First-principles data

formula, symmetry, theory, D_calc [g/cm³], energy above the convex hull of competing phases [meV atom⁻¹]
Ba3SrCr4(PO4)8, C2/m, r²SCAN+U, 3.89, 14